Simulation summary

* RaNbO3 (space group P63/mmc), (10-11) surface: r²SCAN+rVV10 (remark: may be polar) surface energy 1.30 J/m²
* LaO(NO3) (space group P-62m): r2SCAN density 4.58 g/cm³, cohesive energy 5.14 eV/atom
* elpasolite Cs2NaLaF6 (space group Fm-3m): HSE06 calculated least direct gap 8.97 eV, calculated band gap with spin-orbit coupling 8.71 eV
* CdSiN2 (space group Pna21), N-site C: r²SCAN+rVV10, against HSE06's band edges defect's donor level, below the conduction-band bottom 2.41 eV, dopant acceptor level above the valence-band top 1.42 eV, defect's deepest level, from the nearer band edge 1.42 eV
* GeSb3Te6 (space group R-3m): r²SCAN+rVV10 shear modulus 14 GPa, Young's modulus 37 GPa
* ZrVReO8 (space group P21): G0W0 from r²SCAN calculated band gap by G0W0 3.55 eV
* Li4MgO3 (space group Ibca): HSE06 calculated least direct gap 5.99 eV, density 2.29 g/cm³, energy above competing phases 27 meV/atom
* LiCdAlTe3 (space group C2221): r²SCAN+rVV10 energy of formation -0.72 eV per atom
* Sc2Mg7Sn (space group P4/mmm), interstitial H: r2SCAN binding energy of one added H atom 0.91 eV, volume that one added H atom takes up -2.0 Å³, change of the cell's net moment with one H atom added 0.46 μB
* calcium hafnium oxide (space group R-3): r2SCAN density 6.57 g/cm³, energy above competing phases 31 meV/atom, cohesive energy 7.04 eV/atom
* MgZnGaBr7 (space group Cc): HSE06 volume 34.4 Å³ per atom
* Ca2La2MgC9 (space group Pn-3m): r2SCAN shear modulus 53 GPa, Young's modulus 135 GPa
* SnAs3 (space group R-3m): r²SCAN+rVV10 energy of formation -0.06 eV per atom
* CaCo2Si2 (space group I4/mmm), (001) face, without spin polarization: r2SCAN work function 1.93 eV
* MoSi14PN32 (space group P1): r2SCAN bulk modulus 339 GPa
* type-I clathrate Ge (space group Pm-3n), (221) surface: r2SCAN surface energy 0.94 J/m² [experimental value: Ge (Fd-3m): surface energy 1.06 J/m² ({111} implied)]
* SrCuSi (space group P63/mmc): r²SCAN+rVV10 volume 22.4 Å³ per atom
* LaAl3C3 (space group P63/mmc): r2SCAN energy of formation -0.26 eV per atom
* PtSnOsTe2S (space group P21): r2SCAN calculated least direct gap 0.77 eV
* iron sesquioxide (space group C2/m): HSE06 largest atomic moment 3.96 μB, magnetisation 0.00 T, lead of parallel spins over the best other order -245 meV per magnetic atom [experimental value: Fe2O3 (hematite, R-3c): ordered moment 4.9 μB (for Fe, bulk); Fe2O3 (maghemite): saturation magnetisation 0.535 T]
* Ca5Bi3 (space group P63/mcm): r²SCAN+rVV10 largest atomic moment 0.07 μB, magnetisation 0.04 T, size of the spin polarisation at Fermi level 19 %
* Hf2NbSb2 (space group I4/mmm): r2SCAN net moment 0.00 μB per atom
* TcZn3In8Sn4P16 (space group P-4m2): r2SCAN density 4.69 g/cm³, energy above competing phases 80 meV/atom, cohesive energy 3.30 eV/atom, states at Fermi level 0.21 per eV per atom
* HfZr2PS4 (space group R-3m): r2SCAN volume 22.4 Å³ per atom
* Ra2CeOsO6 (space group Fm-3m): r2SCAN volume 15.6 Å³ per atom
* rocksalt baria (space group Fm-3m): HSE06 with spin-orbit coupling where it matters, over all directions mean electron mass 0.50 electron masses [experimental value: BaO (phase not stated): electron mass 0.86 m_e (500 to 700 K, polaron, Hall mobility)]
* Al5Si18C20PN4 (space group Pm), (121) face: r2SCAN (remark: may be polar) surface energy 3.22 J/m²
* BaC3F (space group P-3m1): r2SCAN energy of formation -1.31 eV per atom
* strontium nitride fluoride (space group R-3m), start: r²SCAN: G0W0 from r²SCAN least direct gap by G0W0 from r2SCAN 2.98 eV, excess of the least direct gap over the band gap by G0W0 from r2SCAN 0.09 eV
* lanthanum sulfoiodide (space group Pmmn), without spin polarization: r²SCAN+rVV10 energy of formation -2.14 eV per atom
* ZnWN2 (space group P63mc): r2SCAN density 10.95 g/cm³, energy above competing phases 28 meV/atom, cohesive energy 5.17 eV/atom
* scandium sesquiselenide (space group R-3c), neutral Se-site vacancy, in the selenium-rich limit: r²SCAN+rVV10 defect formation energy 4.39 eV